- (101) surface of α-cristobalite SiO2 with 4.9 single Si-OH groups per nm², reaction O-H* + MoCl5 → O-MoCl4* + HCl, 1.63 nm² surface unit cell: r2SCAN+rVV10 Bader net atomic charge of the reacting Mo at the saddle point 2.26 e, Bader net atomic charge of the reacting Cl at the saddle point -0.48 e
- gaseous InH3(OMe2)⁻, doublet, in loosely held pieces, anion of: (dimethyl ether)trihydridoindium: ωB97X-D3(BJ) Hirshfeld charge on In -0.23 e, unpaired spin population on indium from Hirshfeld analysis 0.82
- second TS of hydrolytic Si–O bond scission by H2O in aqueous Si(OH)3-OSi(OH)3 (a molecular model of SiO2), 2 further explicit waters, in pure water, associative path; at this point: H transfer: B3LYP-D4/C-PCM Si–O_LG distance (LG: leaving group) 1.742 angstrom, absolute value of the imaginary frequency 322 1/cm
- NH3 adsorbed on β-Si3N4(0001) with 6.0 Cl and 6.0 NH per nm², coverage 0.67 per nm², intact: RPA@PBEsol//r2SCAN+rVV10 (remark: not checked against measurements) energy of adsorption, negative when adsorption is favorable -0.14 eV
- additional magnesium atom in the amorphous Si2N2O matrix, E_F − E_VBM = E_g/2: PBEsol on r2SCAN geometries (remark: not checked against measurements; a learned potential made the glass; no lower charge was tried; the guest binds to a flaw of the glass in some cells; this method may prefer other sites) preferred charge state 0.00 e
- wurtzite GaN doped with Zr (18.8% of cation sites), charge-compensated by cation vacancies (6.25% of cation sites), cell and ions relaxed to zero stress, one Ga36Zr9N48 SQS cell, single ferroelectric domain: PBEsol (remark: the same calculation in r2SCAN+rVV10 missed its lab check) piezo coefficient d33 3.8 pm/V, piezo coefficient d31 -1.4 pm/V, piezo coefficient d15 -5.6 pm/V, effective d33,f of a film clamped by its substrate, along c 2.85 pm/V
- single In atom on free-standing monolayer 1H-MoTe2 with one Te of the top layer substituted by O: HSE06+rVV10 on r2SCAN+rVV10 geometries (remark: the same calculation in r2SCAN+rVV10 missed its lab check) binding energy at the global-minimum site with respect to the free atom, positive if bound 2.37 eV, saddle-point energy for permeation relative to the free atom 0.98 eV, energy change from an adatom on the pristine sheet to the most stable site -0.92 eV, energy at the through-sheet saddle point with respect to an adatom on the defect-free sheet 2.43 eV
- reaction Ru(Me-amd)2(CO)2(g) + 6 Al(CH3)3(g) → RuAl6(s) + 2 CH3CHNCH3(g) + CH2NH(g) + HCN(g) + 2 CO(g) + 18 CH3(g), Me-amd: N,N'-dimethylacetamidinate: rev-vdW-DF2 (remark: this method missed its lab check, putting depositions too far uphill) electronic reaction energy ΔE_r 34.89 eV, Gibbs free energy of reaction at 200 °C and 1 bar partial pressure of each gas 21.93 eV, Gibbs free energy of reaction at 300 °C and 1 bar partial pressure of each gas 19.62 eV, Gibbs free energy of reaction at 400 °C and 1 bar partial pressure of each gas 17.35 eV